| compound | space group | system | method | remark | result | experiment |
|---|---|---|---|---|---|---|
| LaMn3Cr4O12 | Im-3 | at 600 K | r²SCAN+U | - | frequency below which heat is carried (50%) 70 cm-1; frequency below which heat is carried (90%) 245 cm-1 | - |
| Ba2TiSnO6 | Fm-3m, cubic | substitutional potassium impurity at the barium site | DD-RSH-CAM | further charges may be stable | transition level above valence band (+1/0) 1.13 eV; transition level below conduction band (+1/0) 4.45 eV | - |
| Hf3Co2IrGa3 | P-62m, hexagonal | - | r2SCAN | - | field gradient Vzz (Hf) 4.99 ×10²¹ V/m²; field gradient's asymmetry (Hf) 0.13; quadrupole coupling size (Hf) 407 MHz; highest NQR line (Hf) 87.0 MHz | - |
| ZnGa2TeO6 | C2/c | - | r2SCAN | - | electron polaron mass 1.5 m_e | - |
| ordered Hg0.5Cd0.5O | C2/m, monoclinic | cadmium self-interstitial | r²SCAN with HSE06 band edges | further charges may be stable; The perfect crystal gains by a distortion that a defect or a carrier set off in the larger supercell, so it is probably unstable at 0 K, and these numbers are for the undistorted form | transition level above valence band (+2/+1) 1.24 eV; transition level below conduction band (+2/+1) 0.69 eV | - |
| Bi2MnTeO8 | C2/m, monoclinic | - | r²SCAN+U | - | mean Bader charge (Bi) 2.17 e; mean Bader charge (Mn) 1.82 e; mean Bader charge (Te) 3.40 e; mean Bader charge (O) -1.20 e | - |
| Ti5AuGa2 | I4/mcm, tetragonal | - | r2SCAN | With all its spins parallel, the crystal lies 6.8 meV per spin above this order in r2SCAN, which is far more than in the model. So its spins don't follow the model, and none of these values can be relied on | Curie Weiss temperature 552 K | - |
| Cu3AuS2 | R-3m, rhombohedral | - | r2SCAN | - | field gradient Vzz (Au) -49.9 ×10²¹ V/m²; field gradient's asymmetry (Au) 0.00 | - |
| Fe3Pd2Pt2 | C2/m, monoclinic | - | r²SCAN + spin-orbit coupling | - | orbital moments (spins along [−0.96 0 1], Pd) 0.014 μB; orbital moments (spins along [−0.96 0 1], Pt) 0.116 μB; orbital moments (spins along [0.58 0 1], Pd) 0.010 μB; orbital moments (spins along [0.58 0 1], Pt) 0.097 μB | - |
| ordered Ba1.5Sr1.5SbN | P63/mmc, hexagonal | substitutional lanthanum impurity at the barium site, in the growth regime where the defect forms most readily | r²SCAN+rVV10 with HSE06 band edges | further charges may be stable | formation energy with Fermi level at valence band top (charge +1) -0.84 eV; formation energy with Fermi level at valence band top (charge 0) 0.50 eV | - |
| Mn2Co4Zn3 | P-3m1, trigonal | - | r²SCAN + spin-orbit coupling | - | orbital moments (spins along c, Mn) 0.015 μB; orbital moments (spins along a, Mn) 0.015 μB | - |
| YSi3N5 | P212121, orthorhombic | substitutional zirconium impurity at the yttrium site | HSE06 | - | transition level below conduction band (-2/-3) 0.57 eV | - |
| MnSeS | C2/m, monoclinic | - | r²SCAN + spin-orbit coupling | - | magnetic anisotropy energy 0.087 meV per magnetic atom; magnetic anisotropy field 1.0 T | - |
| Na2Cu4S3 | C2/m, monoclinic | hydrogen in an interstitial position | DD-RSH-CAM | - | transition level above valence band (+1/-1) 0.51 eV; transition level below conduction band (+1/-1) 0.66 eV | - |
| cubic GaAs(111)B on a cubic AlAs(111)A substrate, fit 3 | - | - | HSE06 | not checked against measurements | valence offset (film less substrate) 0.53 eV; conduction offset (film less substrate) -0.11 eV | the interface of GaAs with AlAs: valence band offset 0.5 eV (in size, film, approximate value, MBE grown), conduction band offset 0.29 eV (AlAs's edge is the higher, 300 K) |
| TlCoFe2Cl8 | P-1, triclinic | - | HSE06 | - | sizes of the largest moments within atomic spheres (Fe) 4.05 μB; sizes of the largest moments within atomic spheres (Co) 2.67 μB; sizes of the largest moments within atomic spheres (Cl) 0.19 μB | - |
| W2MoS6 | P3m1 | - | HSE06 + spin-orbit coupling | - | undoped Seebeck coefficient with scattering by density of states (600 K) 91 μV/K | - |
| As2Se3 | P-1, triclinic | conduction electrons | r²SCAN + spin-orbit coupling | - | Seebeck coefficient at 600 K (doping 1e+21 per cm³) -69 μV/K | - |
| beta-K2Te2 | - | valence-band holes | HSE06 + spin-orbit coupling | - | Seebeck coefficient at 600 K (doping 1e+21 per cm³) 64 μV/K | - |
| Ta6Ni16Si7 | Fm-3m | - | r2SCAN | - | lowest plasmon 19.79 eV | - |
| BaRhSbO6 | P312, trigonal | - | r²SCAN + spin-orbit coupling | - | orbital moments (spins along c, Rh) 0.013 μB; orbital moments (spins along c, O) 0.006 μB | - |
| Ir2ZnB2 | I4/mmm, tetragonal | - | HSE06 + spin-orbit coupling | - | undoped conductivity over relaxation time (300 K) 99 ×10¹⁸ per Ω m s; undoped conductivity over relaxation time (600 K) 110 ×10¹⁸ per Ω m s; undoped conductivity over relaxation time (900 K) 120 ×10¹⁸ per Ω m s | - |
| La2AgGa7 | P4mm, tetragonal | - | r2SCAN | - | universal anisotropy index 0.55 | - |
| Ca2SnN | P21/m | - | r2SCAN | - | energy above hull 64 meV/atom; cohesive energy 3.87 eV/atom; states at Fermi level 0.18 per eV per atom; unenhanced Sommerfeld coefficient 1.68 mJ/(mol K²); density 3.86 g/cm³; formation energy with spin-orbit coupling -0.821 eV/atom | - |
| La2Ti2O7 | P21, monoclinic | structure from r2SCAN relaxation | G0W0@r²SCAN, plus r²SCAN's shift by spin-orbit coupling | - | theoretical least direct gap 4.62 eV | optical gap 4.0 eV |
| double perovskite Sr2FeIrO6 | C2/m, monoclinic | 193Ir Mössbauer spectrum | r2SCAN | - | quadrupole splitting (Ir) 0.06 mm/s | - |
| Sr6IrSb2 | P-62m | 193Ir Mössbauer spectrum | r²SCAN+rVV10 | - | quadrupole splitting (Ir) -0.13 mm/s; field gradient Vzz (Ir) -0.84 ×10²¹ V/m²; field gradient's asymmetry (Ir) 0.00 | - |
| In6IrO12 | R-3, rhombohedral | - | r2SCAN | - | quadrupole coupling size (Ir) 107 MHz; highest NQR line (Ir) 53.7 MHz | - |
| SmN | Fm-3m, cubic | - | r2SCAN | - | energy above hull 0.0 meV/atom | - |
| CaP4O11 | Cmce, orthorhombic | vacancy on the oxygen sublattice, at (0.13, 0.15, 0.6), Wyckoff 16g, synthesis conditions most conducive to this defect | r²SCAN with HSE06 band edges | further charges may be stable | formation energy with Fermi level at valence band top (charge +2) -2.43 eV | - |
| AgIrF6 | R-3, rhombohedral | - | r2SCAN | - | field gradient Vzz (Ir) 36.0 ×10²¹ V/m²; field gradient's asymmetry (Ir) 0.15; quadrupole coupling size (Ir) 711 MHz; highest NQR line (Ir) 357 MHz | - |
| Bi3ScO6 | R-3, rhombohedral | bismuth on the scandium site, 3a site (0, 0, 0), most favorable growth conditions for the defect | r²SCAN with HSE06 band edges | further charges may be stable | formation energy with Fermi level in mid gap 0.90 eV | - |